Relaxed structures from a DFT study of Al(N(CH3)2)3 adsorbed on Al/Sc-terminated Al3Sc(111) precovered with 2.5 (Cp) per nm²

They can include metastable forms and reference structures, such as a clean host or a free molecule. Learned potentials proposed many of the starting structures, and made any amorphous part.

A slab (Al85C31H43N3Sc28), relaxed in rev-vdW-DF2 with the first 56 atoms held:
190
Lattice="15.3199 0 0 -7.66 13.2674 0 0 0 27.5" pbc="T T F"
Sc 0 0 6
Al 7.66 0 6
Al 2.736 0.948 6
Al 10.396 0.948 6
Sc 5.471 1.895 6
Al 13.131 1.895 6
Al 0.547 2.843 6
Al 8.207 2.843 6
Al 3.283 3.791 6
Sc 10.943 3.791 6
Al -1.641 4.738 6
Al 6.019 4.738 6
Sc 1.094 5.686 6
Al 8.754 5.686 6
Al -3.83 6.634 6
Al 3.83 6.634 6
Al -1.094 7.581 6
Sc 6.566 7.581 6
Al 1.641 8.529 6
Al 9.301 8.529 6
Sc -3.283 9.477 6
Al 4.377 9.477 6
Al -0.547 10.424 6
Al 7.113 10.424 6
Al -5.471 11.372 6
Sc 2.189 11.372 6
Al -2.736 12.32 6
Al 4.924 12.32 6
Al 6.019 0.316 8.364
Al 13.678 0.316 8.364
Al 1.094 1.264 8.364
Sc 8.754 1.264 8.364
Al 3.83 2.211 8.364
Al 11.49 2.211 8.364
Sc -1.094 3.159 8.364
Al 6.566 3.159 8.364
Al 1.641 4.107 8.364
Al 9.301 4.107 8.364
Sc 4.377 5.054 8.364
Al 12.037 5.054 8.364
Al -0.547 6.002 8.364
Al 7.113 6.002 8.364
Al 2.189 6.95 8.364
Sc 9.848 6.95 8.364
Al -2.736 7.897 8.364
Al 4.924 7.897 8.364
Sc 0 8.845 8.364
Al 7.66 8.845 8.364
Al -4.924 9.793 8.364
Al 2.736 9.793 8.364
Al -2.189 10.74 8.364
Sc 5.471 10.74 8.364
Al 0.547 11.688 8.364
Al 8.207 11.688 8.364
Sc -4.377 12.636 8.364
Al 3.283 12.636 8.364
Sc 12.013 0.644 10.695
Sc 2.168 2.518 10.693
Sc 7.672 4.44 10.669
Sc -2.197 6.328 10.715
Al -4.411 8.206 10.72
Sc 3.305 8.186 10.734
Al -1.597 9.147 10.728
Sc -1.084 11.987 10.694
Al -0.564 1.58 10.77
Al 7.082 1.602 10.781
Al 9.827 2.552 10.828
Al 4.922 3.436 10.759
Al 12.565 3.475 10.802
Al 0.008 4.427 10.795
Al 2.7 5.327 10.778
Al 10.407 5.363 10.801
Al 5.497 6.296 10.805
Al 0.552 7.248 10.812
Al 8.185 7.296 10.772
Al 6.031 9.17 10.825
Al 1.114 10.119 10.815
Sc 8.778 10.163 10.801
Al -3.821 11.123 10.755
Al 3.796 11.081 10.797
Al -5.985 12.978 10.822
Al 1.612 12.955 10.841
Al 4.402 0.649 10.89
Al 6.548 11.979 10.866
Al -1.609 4.685 13.02
Al 8.778 5.74 13.012
Al 3.822 6.458 12.981
Sc -3.298 9.475 12.995
Al 7.491 0.162 13.088
Al 10.293 0.991 13.08
Al 13.163 1.921 13.086
Al 0.487 2.824 13.07
Al 8.097 2.809 13.149
Al 3.402 3.673 13.123
Al 5.976 4.543 13.052
Al -3.876 6.729 13.094
Al 1.586 8.54 13.064
Al 9.303 8.472 13.057
Al 4.368 9.589 13.059
Al -0.632 10.342 13.078
Al 4.872 12.319 13.118
Al 2.793 0.962 13.217
Al -1.135 7.646 13.158
Al -2.705 12.344 13.233
Sc 15.304 0.016 13.33
Al 7.083 10.476 13.316
Sc 6.496 7.529 13.475
Al -5.364 11.431 13.511
Sc 10.941 3.834 13.591
Sc 1.083 5.687 13.592
Sc 2.077 11.394 13.62
Sc 5.471 1.933 14.482
H 5.294 5.279 15.513
C 5.727 6.272 15.542
C 5.014 7.504 15.509
H 3.936 7.63 15.485
H 9.953 8.944 15.534
H -3.743 9.698 15.511
N -5.351 11.088 15.614
C 0.564 11.684 15.642
H -0.5 11.903 15.562
N 15.261 0.057 15.655
H 9.146 0.447 15.75
C 11.852 4.892 15.726
H -2.733 5.694 15.736
C 7.098 6.565 15.739
C 5.95 8.549 15.699
H 1.772 3.485 15.823
C 12.116 3.5 15.822
C 1.435 4.516 15.786
C 0.09 4.972 15.814
C 10.444 5.068 15.764
C 2.277 5.655 15.818
H 9.941 6.032 15.789
C 0.104 6.39 15.845
C 1.461 6.812 15.847
C 7.235 7.973 15.841
H 0.57 9.467 15.814
H 5.708 9.6 15.796
C 1.138 10.392 15.783
Al 8.06 11.455 15.8
C 1.609 12.638 15.762
H 5.628 12.58 15.815
H 13.406 1.073 15.91
H 1.68 1.26 15.855
C 10.879 2.817 15.906
H 13.094 3.036 15.894
C 9.841 3.787 15.868
H -0.788 4.343 15.886
H 3.354 5.636 15.909
H 7.888 5.834 15.879
H -0.764 7.04 15.944
C -4.772 9.771 15.937
H -4.696 13.074 15.866
H 8.78 3.583 15.966
H 1.811 7.832 15.969
C 2.535 10.547 15.977
C 2.822 11.938 15.967
H 10.762 1.747 16.057
H 8.138 8.514 16.098
H -3.435 11.859 16.065
C 13.899 0.134 16.214
H 3.25 9.753 16.177
H 3.786 12.397 16.154
H 0.164 2.048 16.324
C -4.495 12.082 16.277
C 0.716 1.091 16.352
H 6.842 4.051 16.498
H 7.828 1.552 16.62
C 6.778 1.823 16.618
C 6.26 3.139 16.553
C 4.85 3.06 16.655
H 4.153 3.89 16.698
C 5.69 0.927 16.761
C 4.498 1.696 16.787
H -1.891 13.118 16.884
H 3.492 1.333 16.958
H -4.653 9.624 17.024
H 5.389 11.046 17.241
H 13.906 0.076 17.319
H 0.885 0.836 17.419
N 7.5 10.851 17.447
H -4.64 12.092 17.373
C 6.148 10.716 17.961
H 5.911 9.663 18.224
H -5.861 10.579 18.223
C 8.417 10.323 18.445
H 8.347 9.218 18.554
H 6.009 11.317 18.884
H 8.19 10.753 19.441

A slab (Al85C31H43N3Sc28), relaxed in rev-vdW-DF2 with the first 56 atoms held:
190
Lattice="15.3199 0 0 -7.66 13.2674 0 0 0 27.5" pbc="T T F"
Sc 0 0 6
Al 7.66 0 6
Al 2.736 0.948 6
Al 10.396 0.948 6
Sc 5.471 1.895 6
Al 13.131 1.895 6
Al 0.547 2.843 6
Al 8.207 2.843 6
Al 3.283 3.791 6
Sc 10.943 3.791 6
Al -1.641 4.738 6
Al 6.019 4.738 6
Sc 1.094 5.686 6
Al 8.754 5.686 6
Al -3.83 6.634 6
Al 3.83 6.634 6
Al -1.094 7.581 6
Sc 6.566 7.581 6
Al 1.641 8.529 6
Al 9.301 8.529 6
Sc -3.283 9.477 6
Al 4.377 9.477 6
Al -0.547 10.424 6
Al 7.113 10.424 6
Al -5.471 11.372 6
Sc 2.189 11.372 6
Al -2.736 12.32 6
Al 4.924 12.32 6
Al 6.019 0.316 8.364
Al 13.678 0.316 8.364
Al 1.094 1.264 8.364
Sc 8.754 1.264 8.364
Al 3.83 2.211 8.364
Al 11.49 2.211 8.364
Sc -1.094 3.159 8.364
Al 6.566 3.159 8.364
Al 1.641 4.107 8.364
Al 9.301 4.107 8.364
Sc 4.377 5.054 8.364
Al 12.037 5.054 8.364
Al -0.547 6.002 8.364
Al 7.113 6.002 8.364
Al 2.189 6.95 8.364
Sc 9.848 6.95 8.364
Al -2.736 7.897 8.364
Al 4.924 7.897 8.364
Sc 0 8.845 8.364
Al 7.66 8.845 8.364
Al -4.924 9.793 8.364
Al 2.736 9.793 8.364
Al -2.189 10.74 8.364
Sc 5.471 10.74 8.364
Al 0.547 11.688 8.364
Al 8.207 11.688 8.364
Sc -4.377 12.636 8.364
Al 3.283 12.636 8.364
Sc 12.013 0.642 10.71
Sc 2.167 2.512 10.693
Al 4.908 3.429 10.737
Sc 7.67 4.45 10.679
Sc -2.192 6.335 10.71
Al -4.404 8.209 10.727
Sc 3.296 8.185 10.728
Al -1.597 9.152 10.724
Sc -1.087 11.989 10.696
Al -0.556 1.584 10.756
Al 7.079 1.609 10.777
Al 9.825 2.559 10.813
Al 12.577 3.482 10.799
Al 0.015 4.436 10.787
Al 2.72 5.331 10.81
Al 10.433 5.351 10.759
Al 5.499 6.304 10.802
Al 0.554 7.25 10.813
Al 8.193 7.302 10.788
Al 6.021 9.165 10.841
Al 1.116 10.13 10.796
Sc 8.771 10.163 10.805
Al -3.825 11.125 10.755
Al 3.81 11.058 10.843
Al 1.61 12.945 10.825
Al -5.986 12.972 10.811
Al 4.402 0.643 10.879
Al 6.54 11.971 10.872
Al 10.266 0.989 13.041
Al 13.191 1.926 13.045
Al 5.947 4.501 13.007
Al -1.581 4.711 13.021
Al 8.868 5.705 12.961
Al 3.877 6.497 13.015
Al 1.587 8.584 13.046
Sc -3.276 9.484 12.992
Al 7.472 0.173 13.076
Al 8.09 2.811 13.147
Al 0.499 2.87 13.073
Al 3.385 3.664 13.139
Al -3.854 6.719 13.132
Al -1.13 7.649 13.146
Al 9.366 8.502 13.059
Al -0.616 10.348 13.076
Al 4.883 12.314 13.145
Al 2.815 0.945 13.19
Al 4.389 9.512 13.166
Sc -0.015 0.045 13.286
Al 7.051 10.473 13.34
Al -2.71 12.343 13.254
Sc 6.588 7.479 13.489
Sc 10.961 3.804 13.576
Sc 1.116 5.731 13.589
Al -5.359 11.411 13.586
Sc 2.079 11.422 13.601
Sc 5.474 1.931 14.527
H 7.728 4.939 15.199
C 7.255 5.908 15.342
H 5.119 5.324 15.45
C 5.856 6.118 15.483
H -0.445 12.238 15.541
N -0.024 0.237 15.61
C 7.906 7.136 15.629
C 0.592 11.913 15.614
H 9.382 0.572 15.718
H 1.847 1.224 15.703
H 13.357 3.271 15.654
C 12.304 3.522 15.69
C 1.423 7.057 15.741
H 8.98 7.276 15.688
H 9.315 9.119 15.694
N -5.49 11.165 15.683
Al 7.948 11.621 15.712
C 1.732 12.755 15.723
H 11.347 1.508 15.817
C 11.237 2.588 15.766
C 11.762 4.83 15.764
H -2.993 5.758 15.817
C 2.372 6.005 15.766
H 3.443 6.133 15.847
C 0.126 6.48 15.82
C 5.65 7.479 15.829
H 1.659 8.113 15.786
H 0.361 9.711 15.824
C 1.024 10.57 15.77
C 10.03 3.324 15.896
H 2.117 3.788 15.946
C 10.356 4.701 15.898
C 1.669 4.774 15.853
C 0.284 5.073 15.898
H -0.812 7.026 15.91
C 6.92 8.102 15.923
H -4.256 9.431 15.853
C 2.863 11.932 15.938
H -4.459 12.996 15.878
H 5.59 12.999 15.852
H 9.037 2.906 16.034
C 2.43 10.581 15.963
H 13.626 1.45 16.074
H -0.513 4.357 16.053
H 9.667 5.514 16.081
H 4.696 7.947 16.062
C -5.266 9.785 16.145
H 3.871 12.278 16.128
C 0.887 1.199 16.233
H 0.457 2.216 16.17
H 3.062 9.72 16.171
H -3.494 11.556 16.225
C 13.989 0.431 16.263
H 7.123 9.116 16.26
C -4.494 12.01 16.349
H 5.295 10.562 16.393
H 7.733 1.223 16.706
C 6.723 1.617 16.69
C 6.354 2.983 16.671
C 4.941 3.056 16.733
H 7.031 3.828 16.688
C 5.541 0.842 16.77
C 4.439 1.734 16.799
H 4.342 3.96 16.799
H -2.157 13.028 16.842
H 3.396 1.472 16.926
H -5.351 9.708 17.244
N 7.175 10.967 17.237
H 1.058 0.98 17.309
H 14.049 0.28 17.359
C 5.769 10.664 17.383
H -4.693 12.12 17.43
H 5.61 9.709 17.929
H 5.218 11.447 17.947
H -6.428 11.29 18.435
C 7.836 10.999 18.528
H 7.806 10.009 19.033
H 7.358 11.725 19.221

A slab (Al85C31H43N3Sc28), relaxed in rev-vdW-DF2 with the first 56 atoms held:
190
Lattice="15.3199 0 0 -7.66 13.2674 0 0 0 27.5" pbc="T T F"
Sc 0 0 6
Al 7.66 0 6
Al 2.736 0.948 6
Al 10.396 0.948 6
Sc 5.471 1.895 6
Al 13.131 1.895 6
Al 0.547 2.843 6
Al 8.207 2.843 6
Al 3.283 3.791 6
Sc 10.943 3.791 6
Al -1.641 4.738 6
Al 6.019 4.738 6
Sc 1.094 5.686 6
Al 8.754 5.686 6
Al -3.83 6.634 6
Al 3.83 6.634 6
Al -1.094 7.581 6
Sc 6.566 7.581 6
Al 1.641 8.529 6
Al 9.301 8.529 6
Sc -3.283 9.477 6
Al 4.377 9.477 6
Al -0.547 10.424 6
Al 7.113 10.424 6
Al -5.471 11.372 6
Sc 2.189 11.372 6
Al -2.736 12.32 6
Al 4.924 12.32 6
Al 6.019 0.316 8.364
Al 13.678 0.316 8.364
Al 1.094 1.264 8.364
Sc 8.754 1.264 8.364
Al 3.83 2.211 8.364
Al 11.49 2.211 8.364
Sc -1.094 3.159 8.364
Al 6.566 3.159 8.364
Al 1.641 4.107 8.364
Al 9.301 4.107 8.364
Sc 4.377 5.054 8.364
Al 12.037 5.054 8.364
Al -0.547 6.002 8.364
Al 7.113 6.002 8.364
Al 2.189 6.95 8.364
Sc 9.848 6.95 8.364
Al -2.736 7.897 8.364
Al 4.924 7.897 8.364
Sc 0 8.845 8.364
Al 7.66 8.845 8.364
Al -4.924 9.793 8.364
Al 2.736 9.793 8.364
Al -2.189 10.74 8.364
Sc 5.471 10.74 8.364
Al 0.547 11.688 8.364
Al 8.207 11.688 8.364
Sc -4.377 12.636 8.364
Al 3.283 12.636 8.364
Sc 12.01 0.643 10.705
Sc 2.164 2.513 10.698
Al 4.907 3.427 10.737
Sc 7.668 4.45 10.681
Sc -2.192 6.335 10.713
Al -4.412 8.203 10.73
Sc 3.304 8.191 10.727
Al -1.6 9.151 10.72
Sc -1.087 11.987 10.693
Al -0.565 1.583 10.762
Al 7.073 1.604 10.771
Al 9.823 2.559 10.815
Al 12.563 3.478 10.792
Al 0.005 4.434 10.796
Al 2.707 5.33 10.794
Al 10.422 5.358 10.779
Al 5.487 6.296 10.814
Al 0.555 7.249 10.812
Al 8.184 7.304 10.779
Al 6.026 9.167 10.825
Al 1.113 10.118 10.805
Sc 8.772 10.163 10.809
Al -3.826 11.125 10.756
Al 3.806 11.069 10.826
Al 1.609 12.945 10.821
Al -5.988 12.972 10.815
Al 4.4 0.641 10.876
Al 6.54 11.975 10.876
Al 10.269 0.984 13.038
Al 5.956 4.5 13.007
Al -1.637 4.687 13.018
Al 8.834 5.736 12.977
Al 3.818 6.484 13.012
Sc -3.282 9.48 12.989
Al 7.476 0.162 13.071
Al 13.165 1.929 13.073
Al 8.08 2.797 13.133
Al 0.481 2.852 13.056
Al 3.389 3.673 13.146
Al -3.858 6.716 13.135
Al -1.133 7.656 13.14
Al 1.593 8.549 13.062
Al 9.342 8.489 13.072
Al 4.381 9.552 13.122
Al -0.624 10.346 13.067
Al 2.826 0.945 13.197
Al 4.886 12.327 13.151
Sc -0.011 0.048 13.3
Al 7.054 10.48 13.34
Al -2.712 12.34 13.255
Sc 6.524 7.507 13.468
Sc 10.921 3.812 13.593
Sc 1.075 5.7 13.6
Al -5.366 11.399 13.592
Sc 2.071 11.411 13.573
Sc 5.505 1.928 14.527
H 7.213 4.918 15.266
H 4.66 5.63 15.404
C 6.862 5.938 15.383
C 5.494 6.324 15.453
H -0.385 12.389 15.53
N 0.028 0.245 15.619
C 0.621 11.979 15.591
H 1.985 1.033 15.72
C 7.651 7.083 15.677
H 9.217 9.077 15.659
H 0.185 9.81 15.748
C 0.93 10.6 15.709
N -5.499 11.11 15.688
Al 7.944 11.618 15.723
C 1.833 12.71 15.728
H 9.587 0.522 15.766
C 11.292 2.651 15.798
C 9.961 3.142 15.837
H -0.151 3.726 15.814
C 12.166 3.771 15.803
C 0.378 4.671 15.79
C 11.377 4.949 15.83
C -0.216 5.962 15.766
H -1.28 6.183 15.805
C 0.833 6.915 15.836
H 8.73 7.105 15.789
C 5.447 7.708 15.76
H -4.347 9.318 15.841
H 11.59 1.608 15.852
H 9.057 2.547 15.904
H -2.074 3.732 15.867
H 2.506 4.016 15.942
C 10.014 4.555 15.853
C 1.784 4.825 15.863
H 11.745 5.969 15.921
C 2.064 6.219 15.888
H 0.708 7.987 15.932
C 6.78 8.17 15.902
H 4.553 8.298 15.938
C 2.331 10.475 15.908
C 2.883 11.783 15.923
H -4.364 12.883 15.918
H 5.595 13.217 15.864
H 9.168 5.215 15.986
H 3.033 6.681 16.04
H 13.815 1.62 16.106
H 2.865 9.549 16.102
C -5.343 9.71 16.129
H 3.918 12.037 16.113
H 7.087 9.157 16.24
H -3.476 11.384 16.217
C 14.069 0.561 16.28
C 1.047 1.062 16.285
H 0.731 2.116 16.329
C -4.45 11.887 16.362
H 5.296 10.59 16.474
H 7.731 1.028 16.715
C 6.756 1.502 16.692
C 6.502 2.892 16.68
C 5.1 3.084 16.738
H 7.255 3.67 16.718
C 5.514 0.827 16.763
C 4.488 1.807 16.796
H 4.59 4.04 16.805
H -2.268 13.019 16.828
H 3.425 1.626 16.911
H -5.443 9.62 17.226
H 1.229 0.737 17.332
N 7.191 11.002 17.273
H 14.118 0.388 17.373
H -4.631 11.983 17.448
C 5.785 10.722 17.453
H 5.622 9.788 18.032
H 5.251 11.532 17.996
H -6.384 11.312 18.434
C 7.876 11.044 18.551
H 7.835 10.064 19.073
H 7.425 11.791 19.239

A slab (Al85C31H43N3Sc28), relaxed in rev-vdW-DF2 with the first 56 atoms held:
190
Lattice="15.3199 0 0 -7.66 13.2674 0 0 0 27.5" pbc="T T F"
Sc 0 0 6
Al 7.66 0 6
Al 2.736 0.948 6
Al 10.396 0.948 6
Sc 5.471 1.895 6
Al 13.131 1.895 6
Al 0.547 2.843 6
Al 8.207 2.843 6
Al 3.283 3.791 6
Sc 10.943 3.791 6
Al -1.641 4.738 6
Al 6.019 4.738 6
Sc 1.094 5.686 6
Al 8.754 5.686 6
Al -3.83 6.634 6
Al 3.83 6.634 6
Al -1.094 7.581 6
Sc 6.566 7.581 6
Al 1.641 8.529 6
Al 9.301 8.529 6
Sc -3.283 9.477 6
Al 4.377 9.477 6
Al -0.547 10.424 6
Al 7.113 10.424 6
Al -5.471 11.372 6
Sc 2.189 11.372 6
Al -2.736 12.32 6
Al 4.924 12.32 6
Al 6.019 0.316 8.364
Al 13.678 0.316 8.364
Al 1.094 1.264 8.364
Sc 8.754 1.264 8.364
Al 3.83 2.211 8.364
Al 11.49 2.211 8.364
Sc -1.094 3.159 8.364
Al 6.566 3.159 8.364
Al 1.641 4.107 8.364
Al 9.301 4.107 8.364
Sc 4.377 5.054 8.364
Al 12.037 5.054 8.364
Al -0.547 6.002 8.364
Al 7.113 6.002 8.364
Al 2.189 6.95 8.364
Sc 9.848 6.95 8.364
Al -2.736 7.897 8.364
Al 4.924 7.897 8.364
Sc 0 8.845 8.364
Al 7.66 8.845 8.364
Al -4.924 9.793 8.364
Al 2.736 9.793 8.364
Al -2.189 10.74 8.364
Sc 5.471 10.74 8.364
Al 0.547 11.688 8.364
Al 8.207 11.688 8.364
Sc -4.377 12.636 8.364
Al 3.283 12.636 8.364
Sc 12.008 0.643 10.704
Sc 2.163 2.512 10.698
Al 4.905 3.426 10.738
Sc 7.667 4.449 10.681
Sc -2.194 6.334 10.713
Al -4.415 8.201 10.732
Sc 3.304 8.191 10.727
Al -1.602 9.15 10.72
Sc -1.089 11.985 10.693
Al -0.567 1.582 10.763
Al 7.071 1.602 10.77
Al 9.821 2.557 10.816
Al 12.561 3.478 10.79
Al 0.003 4.433 10.799
Al 2.704 5.329 10.792
Al 10.419 5.359 10.782
Al 5.484 6.294 10.817
Al 0.555 7.248 10.812
Al 8.181 7.304 10.777
Al 6.025 9.166 10.825
Al 1.112 10.116 10.807
Sc 8.771 10.163 10.809
Al -3.828 11.124 10.756
Al 3.804 11.07 10.823
Al 1.608 12.944 10.82
Al -5.99 12.972 10.816
Al 4.399 0.64 10.878
Al 6.538 11.974 10.877
Al 10.267 0.978 13.039
Al 5.954 4.499 13.008
Al -1.646 4.684 13.019
Al 8.825 5.74 12.979
Al 3.806 6.48 13.013
Sc -3.286 9.479 12.989
Al 7.476 0.158 13.072
Al 13.16 1.93 13.075
Al 8.073 2.792 13.128
Al 0.479 2.85 13.056
Al 3.384 3.674 13.15
Al -3.861 6.714 13.136
Al -1.136 7.657 13.137
Al 1.592 8.543 13.063
Al 9.335 8.487 13.075
Al 4.377 9.557 13.116
Al -0.628 10.345 13.066
Al 2.822 0.943 13.199
Al 4.88 12.327 13.152
Sc -0.015 0.047 13.303
Al 7.051 10.478 13.342
Al -2.716 12.337 13.257
Sc 6.512 7.508 13.468
Sc 10.913 3.81 13.589
Sc 1.064 5.698 13.607
Al -5.372 11.395 13.595
Sc 2.066 11.407 13.576
Sc 5.502 1.924 14.525
H 7.144 4.914 15.281
H 4.601 5.661 15.396
C 6.806 5.94 15.39
C 5.443 6.345 15.445
H -0.383 12.396 15.535
N 0.019 0.24 15.622
C 0.618 11.975 15.596
H 1.978 1.023 15.726
C 7.608 7.074 15.688
C 5.413 7.73 15.749
H 9.199 9.07 15.659
H 0.16 9.81 15.738
C 0.912 10.593 15.704
N -5.508 11.101 15.691
Al 7.936 11.613 15.729
C 1.837 12.693 15.741
H 9.603 0.503 15.786
C 11.278 2.651 15.797
C 9.938 3.118 15.819
H -0.17 3.709 15.803
C 12.133 3.786 15.816
C 9.967 4.533 15.837
C 0.352 4.659 15.788
C 11.324 4.95 15.834
C -0.255 5.944 15.76
H -1.322 6.155 15.788
C 0.783 6.907 15.844
H 8.687 7.083 15.811
H -4.364 9.304 15.841
H 11.594 1.613 15.854
H 9.044 2.508 15.875
H -2.107 3.764 15.895
C 1.755 4.827 15.877
H 11.673 5.976 15.931
C 2.02 6.224 15.909
H 0.647 7.978 15.939
C 6.751 8.174 15.902
H 4.524 8.332 15.918
C 2.311 10.451 15.904
C 2.877 11.754 15.93
H -4.369 12.871 15.923
H 5.586 13.216 15.863
H 2.485 4.025 15.962
H 9.108 5.177 15.959
H 13.808 1.619 16.105
H 2.983 6.696 16.07
H 2.834 9.518 16.096
C -5.358 9.7 16.13
H 3.914 11.998 16.121
H 7.068 9.157 16.241
H -3.481 11.37 16.212
C 14.06 0.559 16.28
C 1.04 1.054 16.291
H 0.726 2.109 16.337
C -4.454 11.873 16.363
H 5.291 10.583 16.505
H 7.721 1.012 16.72
C 6.749 1.492 16.693
C 6.505 2.884 16.678
C 5.105 3.086 16.732
H 7.266 3.655 16.716
C 5.502 0.826 16.764
C 4.483 1.814 16.792
H 4.602 4.047 16.793
H -2.288 13.019 16.832
H 3.419 1.641 16.905
H -5.458 9.61 17.227
H 1.22 0.726 17.337
N 7.192 11.001 17.286
H 14.106 0.388 17.373
C 5.788 10.72 17.478
H -4.63 11.965 17.45
H 5.257 11.531 18.023
H 5.632 9.788 18.062
H -6.374 11.313 18.433
C 7.886 11.048 18.559
H 7.846 10.071 19.086
H 7.442 11.8 19.246

A slab (Al85C31H43N3Sc28), relaxed in rev-vdW-DF2 with the first 56 atoms held:
190
Lattice="15.3199 0 0 -7.66 13.2674 0 0 0 27.5" pbc="T T F"
Sc 0 0 6
Al 7.66 0 6
Al 2.736 0.948 6
Al 10.396 0.948 6
Sc 5.471 1.895 6
Al 13.131 1.895 6
Al 0.547 2.843 6
Al 8.207 2.843 6
Al 3.283 3.791 6
Sc 10.943 3.791 6
Al -1.641 4.738 6
Al 6.019 4.738 6
Sc 1.094 5.686 6
Al 8.754 5.686 6
Al -3.83 6.634 6
Al 3.83 6.634 6
Al -1.094 7.581 6
Sc 6.566 7.581 6
Al 1.641 8.529 6
Al 9.301 8.529 6
Sc -3.283 9.477 6
Al 4.377 9.477 6
Al -0.547 10.424 6
Al 7.113 10.424 6
Al -5.471 11.372 6
Sc 2.189 11.372 6
Al -2.736 12.32 6
Al 4.924 12.32 6
Al 6.019 0.316 8.364
Al 13.678 0.316 8.364
Al 1.094 1.264 8.364
Sc 8.754 1.264 8.364
Al 3.83 2.211 8.364
Al 11.49 2.211 8.364
Sc -1.094 3.159 8.364
Al 6.566 3.159 8.364
Al 1.641 4.107 8.364
Al 9.301 4.107 8.364
Sc 4.377 5.054 8.364
Al 12.037 5.054 8.364
Al -0.547 6.002 8.364
Al 7.113 6.002 8.364
Al 2.189 6.95 8.364
Sc 9.848 6.95 8.364
Al -2.736 7.897 8.364
Al 4.924 7.897 8.364
Sc 0 8.845 8.364
Al 7.66 8.845 8.364
Al -4.924 9.793 8.364
Al 2.736 9.793 8.364
Al -2.189 10.74 8.364
Sc 5.471 10.74 8.364
Al 0.547 11.688 8.364
Al 8.207 11.688 8.364
Sc -4.377 12.636 8.364
Al 3.283 12.636 8.364
Sc 12.044 0.632 10.701
Sc 2.189 2.544 10.705
Al -0.024 4.394 10.75
Sc 7.662 4.424 10.719
Sc -2.186 6.316 10.718
Al 8.244 7.257 10.75
Sc 3.277 8.214 10.737
Al 6.007 9.196 10.749
Sc 8.756 10.108 10.717
Sc -1.098 12.014 10.702
Al 4.384 0.669 10.796
Al -0.538 1.574 10.812
Al 7.114 1.589 10.823
Al 9.871 2.532 10.822
Al 4.933 3.472 10.833
Al 12.566 3.488 10.799
Al 2.782 5.372 10.764
Al 10.398 5.363 10.821
Al 5.446 6.3 10.762
Al 0.525 7.303 10.751
Al -4.367 8.234 10.794
Al -1.662 9.161 10.811
Al 1.096 10.117 10.82
Al -3.827 11.05 10.798
Al 3.813 11.054 10.802
Al 6.577 12.012 10.817
Al 1.657 12.94 10.818
Al -6.039 12.976 10.781
Al 13.152 1.972 13.041
Sc 1.098 5.695 13.045
Al 11.427 6.699 13.037
Al -5.47 11.481 13.019
Al 4.919 12.257 13.047
Al -2.795 12.377 13.035
Al 7.724 0.022 13.083
Al 2.751 0.925 13.065
Al 10.371 0.946 13.134
Al 8.277 2.8 13.067
Al -1.55 4.722 13.126
Sc 6.559 7.593 13.065
Al 1.558 8.453 13.107
Al 9.244 8.466 13.12
Al 4.475 9.47 13.117
Al -0.566 10.369 13.067
Al 7.073 10.392 13.149
Al 0.542 2.918 13.153
Al 3.263 3.878 13.164
Al 5.983 4.835 13.15
Al 8.723 5.755 13.163
Al -1.067 7.578 13.2
Al 3.828 6.638 13.305
Sc 15.286 0.025 13.622
Sc 5.489 1.931 13.622
Sc -3.339 9.529 13.596
Sc 2.18 11.298 13.623
Sc 10.968 3.85 13.652
H 2.883 8.799 15.648
C 2.567 9.841 15.677
C -4.718 9.926 15.683
H -5.781 10.155 15.686
C -3.652 10.864 15.735
H -3.755 11.945 15.741
C 14.569 1.114 15.804
H 7.786 1.438 15.846
C 6.733 1.704 15.814
C 6.19 3.017 15.802
H 6.754 3.948 15.849
C 12.294 3.972 15.815
C 11.526 5.163 15.76
H -3.374 6.163 15.758
C -4.16 8.627 15.82
H 0.355 9.653 15.799
C 1.227 10.301 15.774
C 3.426 10.967 15.801
H 5.258 12.884 15.83
C 6.322 13.091 15.789
C 5.658 0.781 15.868
C 0.658 0.96 15.871
C 4.446 1.522 15.903
H 14.037 2.056 15.856
C 4.772 2.901 15.862
C 11.399 2.876 15.943
H 4.072 3.73 15.948
H -1.94 3.941 15.856
C 10.153 4.809 15.867
H 9.314 5.499 15.942
H 10.581 7.713 15.907
H 6.74 8.126 15.949
C -2.751 8.76 15.936
C -2.44 10.146 15.884
H 4.511 10.912 15.854
H 7.239 11.05 15.919
C 1.255 11.709 15.945
C 7.371 12.131 15.861
C -6.717 12.838 15.913
H 3.449 1.105 16.02
H 1.373 1.774 15.968
C 10.078 3.397 15.982
H -1.459 10.589 16.026
C 2.616 12.121 15.963
H -1.902 12.971 15.963
H 11.68 1.835 16.079
H 9.173 2.825 16.149
H -2.038 7.957 16.112
H -5.738 12.394 16.053
H 0.395 12.352 16.11
H 2.963 13.135 16.145
H 8.292 8.5 16.755
C 7.267 8.147 16.938
H 7.323 7.093 17.285
H 4.625 8.444 17.262
N 6.581 8.997 17.887
C 5.247 8.501 18.178
H 4.653 11.394 18.178
H -4.54 11.61 18.316
H -4.557 9.137 18.471
H 4.997 13.108 18.525
H 5.281 7.479 18.609
Al 7.345 10.408 18.704
H -5.999 12.524 18.785
H 4.73 9.152 18.898
N 9.124 10.424 18.908
C -5.399 11.632 19.018
C 5.016 12.082 18.953
H 9.295 8.323 19.078
C 9.911 9.23 19.174
N 6.345 11.716 19.401
H 4.285 12.066 19.787
H -4.975 11.76 20.036
H 14.57 0.391 20.068
H -4.988 9.242 20.2
C 6.829 12.614 20.435
H 7.82 12.304 20.795
H 6.145 12.629 21.306
